Calculated properties

When the neutral V(C) defect (next to 6 Ta) in TiTaAlC (P-3m1, #164) (relative to the pure elements, supercell of 32 atoms) is calculated with DFT (PBE) (remark: doubtful: it includes the strain energy of another functional's geometry), the formation enthalpy is 2.74 eV.

We ran SevenNet-l3i5 (machine-learned potential) on a neutral Zr interstitial in monoclinic ZrO2 (P21/c) (24-atom cell, Zr-rich) and found that its formation enthalpy is 3.94 eV.